DFT results

We ran PET-MAD-S 1.6 (machine-learned potential) on Föppl-structure lithium peroxide (-4.5% biaxial strain in the (10-10) plane, other dimensions held) and found that its energy relative to the unstrained cell is 23.23 meV/atom and its mean in-plane stress, positive in tension is -11.73 GPa.

When cubic gallium(III) nitride (-2.4% uniaxial strain along [110], other dimensions held) is calculated with DFT (PBEsol), the energy relative to the unstrained cell is 8.635 meV/atom and the uniaxial stress, positive in tension is -9.186 GPa.

When Sc2Pd2Pb (space group P4/mbm, #127) (-3% biaxial strain in the (110) plane) is calculated with DFT (r2SCAN), the energy relative to the unstrained cell is 17.48 meV/atom and the mean in-plane stress, positive in tension is -5.150 GPa.

When GaAl4N2P3 (space group R3m) (+1.6% biaxial strain in the (10-10) plane) is calculated with BEEF-vdW, the energy relative to the unstrained cell is 5.101 meV/atom and the mean in-plane stress, positive in tension is 3.063 GPa.

We ran PET-OMat-S (machine-learned potential) on cadmium tin phosphide chalcopyrite (-2% biaxial strain in the (100) plane) and found that its energy relative to the unstrained cell is 5.217 meV/atom and its mean in-plane stress, positive in tension is -1.655 GPa.

When Ba2HfO4 (space group I4/mmm) (+1% biaxial strain in the (110) plane, other dimensions held) is calculated with DFT (PBEsol), the energy relative to the unstrained cell is 2.458 meV/atom and the mean in-plane stress, positive in tension is 2.672 GPa.

When Al4As3Sb (space group R3m, #160) (-2% uniaxial strain along [0001]) is calculated with GFN1-xTB (tight binding), the energy relative to the unstrained cell is 2.599 meV/atom and the uniaxial stress, positive in tension is -1.829 GPa.

We ran GFN1-xTB (tight binding) on InAl7N2P6 (space group Pmm2) (+2.4% uniaxial strain along [010], other dimensions held) and found that its energy relative to the unstrained cell is 4.115 meV/atom and its uniaxial stress, positive in tension is 2.652 GPa.